First-principles data

Calculations on InGa3Se4 (Pm-3m) with HSE (remark: doubtful) yield a mixing energy relative to InSe and GaSe in the Fm-3m structure of 13.57 meV per atom.